First-principles data

GaB2NP2 (space group P3m1); PET-MAD-S 1.6 (machine-learned potential); min. optical phonon freq. at Γ (imag. as negative): 143.1 cm^-1
orthorhombic LuScTe2BrCl (space group Pmm2, no. 25); DD-RSH-CAM; calculated minimum vertical band gap: 2.107 eV